Calculated properties

| crystal | theory | remark | eWF [eV] |
|---|---|---|---|
| Zr$_3$Hf/a-ZrO$_2$ interface | r²SCAN | a learned potential made the glass; this method failed a lab check: effective work function on HfO₂ | 3.710 |